First-principles data

Crystal; Space group; Case; Functional; Result
ZrNbSn(001) surface; I4/mmm, no. 139; -; r2SCAN; work function 3.59 eV
ScPt2B(10-10) surface; P6_222, no. 180; -; r2SCAN; surface energy 1.90 J/m²
CsLiZnO2; C2/c, no. 15; -; r2SCAN; bulk elastic modulus 59 GPa
ordered InSb0.5P0.5; I-42d, no. 122; -; r2SCAN+rVV10; V/N 29.7 Å³ per atom
ZrMn6GaGe5; P-6m2, no. 187; -; r2SCAN; "ρ_calc 7.68 g/cc; signed distance to the hull of all other phases (positive above) 27 meV atom⁻¹; cohesion energy 3.91 eV atom⁻¹; DOS(E_F) 0.23 per eV per atom"
KNaSe3; Cmc21; start: r²SCAN; GW (G0W0@r2SCAN); calculated energy band gap 1.98 eV
Na2Ni3O5; P-1, no. 2; -; r2SCAN+U; calculated smallest direct band-gap energy E_g,dir 0.18 eV
Fe5AlSi4; P212121; -; r2SCAN; net magnetization 0.64 μB per atom
Ti2NbZn(101) surface; I4/mmm, no. 139; -; r2SCAN; surface energy 2.06 J/m²
Cr2(PO4)(P2O7); C2/c, no. 15; -; HSE06; net magnetization 0.31 μB per atom
Sr5Mn5O13; P4/m; -; r2SCAN+U; "modulus of elasticity in shear 86 GPa; tensile modulus 213 GPa"
ordered Ba0.5Sr0.5MoO3; Fm-3m, no. 225; -; r2SCAN; V/N 13.0 Å³ per atom
HgP; R-3m, no. 166; -; HSE06; calculated energy band gap 0.32 eV
LiScSi2O6 pyroxene; C2/c, no. 15; -; diffusion Monte Carlo on cohesion (with LDA's fixed nodes); DMC cohesive energy 6.44 eV atom⁻¹
CaTeF6; Fm-3m, no. 225; -; r2SCAN; "ρ_calc 2.88 g/cc; signed distance to the hull of all other phases (positive above) 105 meV atom⁻¹; cohesion energy 4.08 eV atom⁻¹"
Mg2Te3O8; C2/c, no. 15; -; r2SCAN; ΔE_f -1.74 eV atom⁻¹
CuIn2AsTe2; I-4m2; -; HSE06; "calculated smallest direct band-gap energy E_g,dir 0.61 eV; calculated band-gap energy (incl. SOC) 0.41 eV"
NaScSnO4; Pmc21; -; HSE06; calculated energy band gap 4.51 eV
MgMnO3 ilmenite; -; -; HSE06; calculated smallest direct band-gap energy E_g,dir 4.24 eV
ordered MgTe0.75Se0.25(110) surface; Pmn2_1, no. 31; -; r2SCAN; surface energy 0.38 J/m²
Hf6C5O; C2/m, no. 12; -; r2SCAN; "modulus of elasticity in shear 191 GPa; tensile modulus 455 GPa"
Ga3VO7; R3m, no. 160; -; r2SCAN; calculated energy band gap 3.72 eV
MgMnTe2; P-4m2; -; r2SCAN; calculated energy band gap 2.53 eV
Mg2Ni7; C2/m; -; PBEsol; "ρ_calc 7.06 g/cc; signed distance to the hull of all other phases (positive above) 49 meV atom⁻¹; DOS(E_F) 1.23 per eV per atom"